Calculated properties

Calculations on a zero-bias junction of FE Hf0.5Zr0.5O2(001) (Pca2_1) with Ti-terminated TiN(111) on both sides (t = 8 cation planes, cation-ordered alloy, rock-salt TiN strained to lattice-match the film, sharp single-domain model, P measured from the cubic fluorite phase, Ru substituted for the electrode metal in its first plane at the top interface, P directed away from the top interface) with RPBE on r2SCAN+rVV10 geometries (remark: not checked against measurements; the film became distorted at an interface) yield an electric field across the film thickness (negative when opposing the polarisation) of -5.1 MV/cm. With RPBE on r2SCAN+rVV10 geometries, we obtain for a shorted capacitor of polar (Pca21) Hf0.5Zr0.5O2 (111) between Pt(111) electrodes (6 cation planes thick, ordered alloy, fcc Pt strained to fit the film, abrupt single-domain model, polarization counted from cubic fluorite, with W in place of all the outermost cations and 1 O added for each outermost cation at its top interface, polarized away from the top interface) (remark: not checked against measurements; an electrode reconstructed; sensitive to spin; the film became distorted at an interface) an electric field across the film thickness (negative when opposing the polarisation) of 0.7 MV/cm. With PBEsol on r2SCAN+rVV10 geometries, we obtain for a short-circuited WN(0001)/Ga0.67Sc0.33N(0001)/WN(0001) capacitor with a wurtzite film and W-terminated electrodes (8-cation-plane film, minority cations ordered in zigzag chains, NiAs-prototype WN strained to the film's in-plane lattice, single domain) (remark: not checked against measurements; an interface reacted) an electric field across the film thickness (negative when opposing the polarisation) of -0.1 MV/cm. With r2SCAN+rVV10, we obtain for a shorted capacitor of polar (Pca21) ZrO2 (001) between N-ended WN(0001) electrodes (8 cation planes thick, NiAs-type WN strained to fit the film, abrupt single-domain model, polarization counted from cubic fluorite) (remark: not checked against measurements; the electrode is strained by up to 6.8%; an electrode reconstructed) an electric field across the film thickness (negative when opposing the polarisation) of 11.9 MV/cm. With r2SCAN+rVV10, we obtain for a polar Pca2_1 Hf0.5Zr0.5O2(001) slab between the (110) faces of two tungsten electrodes shorted together (8 cation planes thick, ordered alloy, bcc W strained to fit the film, abrupt single-domain model, polarization counted from cubic fluorite, with 1/2 O removed for each outermost cation at its top interface, polarized away from the top interface) (remark: not checked against measurements) an electric field across the film thickness (negative when opposing the polarisation) of 2.9 MV/cm. With RPBE on r2SCAN+rVV10 geometries, we obtain for a short-circuited ZrN(001)/Hf0.5Zr0.5O2(001)/ZrN(001) heterostructure with Hf0.5Zr0.5O2 in the polar orthorhombic phase (Pca2_1) (thickness: 8 cation planes, alloy: ordered, electrodes: ZrN (B1) strained to the film, model: abrupt single-domain, P reference: cubic fluorite) (remark: not checked against measurements) an electric field across the film thickness (negative when opposing the polarisation) of -0.2 MV/cm. Calculations on the RhAl(110)/wz-ZnO(0001)/RhAl(110) stack in short circuit (8 cation planes in the film, lattice mismatch taken up by straining the CsCl-type RhAl, sharp-interface monodomain model) with LDA on r2SCAN+rVV10 geometries (remark: not checked against measurements; the electrode is strained by up to 6.0%; carriers spilled into the film in r2SCAN+rVV10, so barriers and fields reflect a pinned band edge, not the interface) yield an electric field across the film thickness (negative when opposing the polarisation) of 5.5 MV/cm. With r2SCAN+rVV10, we obtain for a w-Al0.67Sc0.33N(0001) capacitor (Mo(110) electrodes, shorted, V = 0) (8 cation planes thick, ordered alloy with zigzag chains of the rarer cation, bcc Mo strained to fit the film, single domain, with 1/3 O added for each outermost cation at its top interface, polarized away from the top interface) (remark: not checked against measurements; an interface reacted) an electric field across the film thickness (negative when opposing the polarisation) of 0.0 MV/cm. With RPBE on r2SCAN+rVV10 geometries, we obtain for a shorted capacitor of wurtzite ZnO (0001) between V-ended VN(111) electrodes (8 cation planes thick, rock-salt VN strained to fit the film, single domain) (remark: not checked against measurements; an electrode reconstructed; an interface reacted; carriers spilled into the film in r2SCAN+rVV10, so barriers and fields reflect a pinned band edge, not the interface) an electric field across the film thickness (negative when opposing the polarisation) of 5.9 MV/cm. With r2SCAN+rVV10, we obtain for a w-Al0.86B0.14N(0001) capacitor (W(111) electrodes, shorted, V = 0) (8 cation layers thick, ordered alloy with zigzag minority-cation chains, bcc W strained to match the film, abrupt interfaces, single domain) (remark: not checked against measurements) an electric field across the film thickness (negative when opposing the polarisation) of -4.3 MV/cm. With PBEsol on r2SCAN+rVV10 geometries, we obtain for a polar Pca2_1 HfO2(001) slab between the (110) faces of two molybdenum electrodes shorted together (8 cation planes thick, bcc Mo strained to fit the film, abrupt single-domain model, polarization counted from cubic fluorite, with 1 O added for each outermost cation at its top interface, polarized away from the top interface) (remark: not checked against measurements) an electric field across the film thickness (negative when opposing the polarisation) of 0.3 MV/cm. Calculations on the TiC(110)/wz-AlN(0001)/TiC(110) stack in short circuit (single-domain film of 8 cation layers, rocksalt TiC strained to the film lattice) with RPBE on r2SCAN+rVV10 geometries (remark: not checked against measurements; an electrode reconstructed; an interface reacted) yield an electric field across the film thickness (negative when opposing the polarisation) of -2.3 MV/cm. With TASK on r2SCAN+rVV10 geometries, we obtain for a zero-bias junction of FE Hf0.5Zr0.5O2(001) (Pca2_1) with Ta-terminated TaN(111) on both sides (thickness: 10 cation planes, alloy: ordered, electrodes: TaN (B1) strained to the film, model: abrupt single-domain, P reference: cubic fluorite) (remark: not checked against measurements; an electrode reconstructed) an electric field across the film thickness (negative when opposing the polarisation) of 3.9 MV/cm. Calculations on a polar Pca2_1 Hf0.5Zr0.5O2(001) slab between the (110) faces of two copper electrodes shorted together (idealized single-domain stack with sharp interfaces, ordered alloy film of 8 cation planes, its in-plane lattice imposed on cubic close-packed Cu, polarization taken as the change from cubic fluorite) with PBEsol on r2SCAN+rVV10 geometries (remark: not checked against measurements) yield an electric field across the film thickness (negative when opposing the polarisation) of 2.5 MV/cm. Calculations on a shorted capacitor of polar (Pca21) Hf0.5Zr0.5O2 (001) between O-ended IrO2(100) electrodes (8 cation planes thick, ordered alloy, rutile IrO2 strained to fit the film, abrupt single-domain model, polarization counted from cubic fluorite, with 1 O removed for each outermost cation at its top interface, polarized away from the top interface) with TASK on r2SCAN+rVV10 geometries (remark: not checked against measurements; an electrode reconstructed) yield an electric field across the film thickness (negative when opposing the polarisation) of -5.1 MV/cm. Calculations on a short-circuited WN(0001)/GaN(0001)/WN(0001) capacitor with a wurtzite film and W-terminated electrodes (8 cation planes thick, NiAs-type WN strained to fit the film, single domain) with PBEsol in Quantum ESPRESSO on r2SCAN+rVV10 geometries (remark: not checked against measurements; an interface reacted; carriers spilled into the film in r2SCAN+rVV10, so barriers and fields reflect a pinned band edge, not the interface) yield an electric field across the film thickness (negative when opposing the polarisation) of 2.9 MV/cm. With TASK on r2SCAN+rVV10 geometries, we obtain for a capacitor stack at 0 V (film: wurtzite Al0.86Sc0.14N (0001), both electrodes: Ti (0001)) (hcp titanium contacts strained to fit a film 8 cation layers thick, ordered alloy with the less common cation in zigzag chains, single polarization domain) (remark: not checked against measurements; an interface reacted) an electric field across the film thickness (negative when opposing the polarisation) of 7.0 MV/cm. With RPBE on r2SCAN+rVV10 geometries, we obtain for ferroelectric t-BaTiO3(001) (P4mm) between (001)-oriented vanadium plates with no voltage across them (17 cation planes thick, ending in BaO, bcc V strained to fit the film, started as one domain, polarity named as it started) (remark: not checked against measurements; the electrode is strained by up to 5.9%; the film split into two opposed domains, so its polarization and field are only means; carriers spilled into the film in r2SCAN+rVV10, so barriers and fields reflect a pinned band edge, not the interface; rough, as the potential in the film isn't linear) an electric field across the film thickness (negative when opposing the polarisation) of -0.1 MV/cm. Calculations on a shorted capacitor of tetragonal (P4mm) BaTiO3 (001) on SrO-ended SrRuO3(001) and under TiN(001) (17 cation planes thick, ending in TiO2, cubic perovskite SrRuO3 and rock-salt TiN strained to fit the film, abrupt single-domain model, polarized away from the top interface, reached by spontaneous reversal from the opposite polarity) with TASK on r2SCAN+rVV10 geometries (remark: not checked against measurements; the top electrode is strained by up to 6.1%; sensitive to spin; carriers spilled into the film in r2SCAN+rVV10, so barriers and fields reflect a pinned band edge, not the interface) yield an electric field across the film thickness (negative when opposing the polarisation) of 0.4 MV/cm. With LDA on r2SCAN+rVV10 geometries, we obtain for a zero-bias junction of FE ZrO2(001) (Pca2_1) with Ti-terminated TiN(111) on both sides (8 cation planes thick, rock-salt TiN strained to fit the film, abrupt single-domain model, polarization counted from cubic fluorite, with 1/2 F added for each outermost cation at its top interface, polarized toward the top interface) (remark: not checked against measurements) an electric field across the film thickness (negative when opposing the polarisation) of -0.1 MV/cm. Calculations on a short-circuited metal-insulator-metal stack of Rh(110), monoclinic P21/c HfO2(001) and Rh(110) (8 cation planes, film clamped to the polar phase's lattice, twofold axis a along the polar phase's long axis, fcc Rh strained to the film, abrupt single-domain model) with RPBE on r2SCAN+rVV10 geometries (remark: not checked against measurements) yield a magnitude of the film's internal electric field along the surface normal of 0.0 MV/cm. Calculations on a polar Pca2_1 Hf0.5Zr0.5O2(001) slab between the (110) faces of two nickel electrodes shorted together (idealized single-domain stack with sharp interfaces, ordered alloy film of 8 cation planes, its in-plane lattice imposed on cubic close-packed Ni, polarization taken as the change from cubic fluorite) with PBEsol on r2SCAN+rVV10 geometries (remark: not checked against measurements) yield an electric field across the film thickness (negative when opposing the polarisation) of 5.0 MV/cm. Calculations on a polar Pca2_1 ZrO2(001) slab between the (0001) faces of two rhenium electrodes shorted together (single-domain film of 8 cation planes, atomically sharp contacts to hcp rhenium strained to match it, polarization with respect to the cubic fluorite phase) with TASK on r2SCAN+rVV10 geometries (remark: not checked against measurements; the electrode is strained by up to 6.0%) yield an electric field across the film thickness (negative when opposing the polarisation) of 5.6 MV/cm. With r2SCAN+rVV10, we obtain for a w-Al0.67Sc0.33N(0001) capacitor (Pt(111) electrodes, shorted, V = 0) (8-cation-plane film, zigzag-chain ordered alloy, fcc Pt electrodes strained in-plane to match the film, sharp interfaces, single domain, Nb monolayer in place of the interfacial Pt plane of the top electrode, P directed toward the top interface) (remark: not checked against measurements; an electrode reconstructed) an electric field across the film thickness (negative when opposing the polarisation) of -0.9 MV/cm. With PBEsol on r2SCAN+rVV10 geometries, we obtain for a short-circuited MoN(0001)/Zn0.67Mg0.33O(0001)/MoN(0001) capacitor with a wurtzite film and N-terminated electrodes (8-cation-plane alloy film, zigzag-chain minority-cation order, NiAs-type MoN strained to match, abrupt contacts, single-domain state) (remark: not checked against measurements; an electrode reconstructed; carriers spilled into the film in r2SCAN+rVV10, so barriers and fields reflect a pinned band edge, not the interface) an electric field across the film thickness (negative when opposing the polarisation) of -2.9 MV/cm. With PBEsol on r2SCAN+rVV10 geometries, we obtain for a shorted capacitor of wurtzite Al0.67Sc0.33N (0001) between Ti-ended TiN(111) electrodes (8 cation planes thick, ordered alloy with zigzag chains of the rarer cation, rock-salt TiN strained to fit the film, abrupt single-domain model, with 1/3 N removed and 1/3 O added for each outermost cation at its top interface, polarized toward the top interface) (remark: not checked against measurements; the electrode is strained by up to 5.6%) an electric field across the film thickness (negative when opposing the polarisation) of 0.9 MV/cm. With PBEsol on r2SCAN+rVV10 geometries, we obtain for a polar Pca2_1 Hf0.5Zr0.5O2(001) slab between the (111) faces of two iridium electrodes shorted together (idealized single-domain stack with sharp interfaces, ordered alloy film of 8 cation planes, its in-plane lattice imposed on cubic close-packed Ir, polarization taken as the change from cubic fluorite) (remark: not checked against measurements; the electrode is strained by up to 6.7%) an electric field across the film thickness (negative when opposing the polarisation) of 2.5 MV/cm.